[rev-vdW-DF2] amorphous SiO2 with 4.1 OH per nm², band of the antisymmetric Si-C stretch of CH3 bonded to Si (mixed with the rock of CH3 bonded to Si; skeletal bend at Si bonded to two C, N and O; one mode per cell) at the reacting site after the step O-H* + SiMe3(NC4H8) → O-SiMe2(NC4H8)* + CH4, 1.5 nm² cell (remark: not checked against measurements; one small patch, and a learned potential made the glass; the product may have lower forms): infrared intensity (per cell, field normal to the surface) = 0.3 km/mol